LDA gives Al₂Ni in Pnnm (in the unit cell of NiSi₂) a density of states within about 0.4 eV of the Fermi level of 0.487 states/eV per atom and a highest zone-centre vibration of the computed cell of 478.4 cm⁻¹.

HSE06 gives Ge₂Ni₂PdRh in P4mm a density of states within about 0.4 eV of the Fermi level of 0.274 states/eV per atom.

AM05 gives BGa₃In₂Sb₆ in Pmm2 a density of states within about 0.4 eV of the Fermi level of 0.095 states/eV per atom.

r2SCAN gives Hf2ZrTi3N6 in C2/m a density of states within about 0.4 eV of the Fermi level of 0.386 states/eV per atom.